Computed values

Al2Pt3Sc (space group P6_3/mmc); r²SCAN; optical absorption per unit volume of a small spherical particle in water between 400 and 700 nm: 16 μm²/μm³; optical absorption per unit volume of a small spherical particle in water between 700 and 1350 nm: 6.4 μm²/μm³
CoGe3Y2 (space group Cm); r²SCAN; optical absorption per unit volume of a small spherical particle in water between 400 and 700 nm: 14 μm²/μm³; optical absorption per unit volume of a small spherical particle in water between 700 and 1350 nm: 4.8 μm²/μm³
CdLi2Pb (space group Fm-3m); r²SCAN; optical absorption per unit volume of a small spherical particle in water between 400 and 700 nm: 9.1 μm²/μm³; optical absorption per unit volume of a small spherical particle in water between 700 and 1350 nm: 4.2 μm²/μm³
H4NTe2 (space group I-42m); r2SCAN+rVV10; optical absorption per unit volume of a small spherical particle in water between 400 and 700 nm: 15 μm²/μm³; optical absorption per unit volume of a small spherical particle in water between 700 and 1350 nm: 0.38 μm²/μm³
Pd6PtSi (space group R-3); r²SCAN; optical absorption per unit volume of a small spherical particle in water between 400 and 700 nm: 20 μm²/μm³; optical absorption per unit volume of a small spherical particle in water between 700 and 1350 nm: 4.4 μm²/μm³
AsTeZr (space group Immm); r²SCAN; optical absorption per unit volume of a small spherical particle in water between 400 and 700 nm: 9.9 μm²/μm³; optical absorption per unit volume of a small spherical particle in water between 700 and 1350 nm: 4.7 μm²/μm³
D019 CdMg3; r²SCAN; optical absorption per unit volume of a small spherical particle in water between 400 and 700 nm: 5.5 μm²/μm³; optical absorption per unit volume of a small spherical particle in water between 700 and 1350 nm: 1.5 μm²/μm³
MgPtZn2 (space group Fm-3m); r²SCAN; optical absorption per unit volume of a small spherical particle in water between 400 and 700 nm: 30 μm²/μm³; optical absorption per unit volume of a small spherical particle in water between 700 and 1350 nm: 1.3 μm²/μm³
Ta6Mo2Os (space group C2/m); r²SCAN; optical absorption per unit volume of a small spherical particle in water between 400 and 700 nm: 9.6 μm²/μm³; optical absorption per unit volume of a small spherical particle in water between 700 and 1350 nm: 4.5 μm²/μm³
La5Mg (space group P4/mmm); r²SCAN; optical absorption per unit volume of a small spherical particle in water between 400 and 700 nm: 16 μm²/μm³; optical absorption per unit volume of a small spherical particle in water between 700 and 1350 nm: 4.2 μm²/μm³
CaPtSn2 (space group Cmcm); r²SCAN; optical absorption per unit volume of a small spherical particle in water between 400 and 700 nm: 15 μm²/μm³; optical absorption per unit volume of a small spherical particle in water between 700 and 1350 nm: 7.2 μm²/μm³
La3N2 (space group P-3m1); r2SCAN+rVV10; optical absorption per unit volume of a small spherical particle in water between 400 and 700 nm: 21 μm²/μm³; optical absorption per unit volume of a small spherical particle in water between 700 and 1350 nm: 13 μm²/μm³